Simulation summary

We ran transition-state theory on r2SCAN+rVV10 on Ru/Cu(110) (single adatom) (remark: this method missed its lab check on barriers; the adatom is metastable, as it's lower once it enters or rearranges the surface; the prefactor is assumed, and may be tenfold off) and found that its rate per path of exchange with a surface atom (25 °C) is 320000 s⁻¹, its rate per path of exchange with a surface atom (100 °C) is 7.8e+06 s⁻¹, its rate per path of exchange with a surface atom (250 °C) is 3e+08 s⁻¹ and its rate per path of exchange with a surface atom (400 °C) is 2.3e+09 s⁻¹.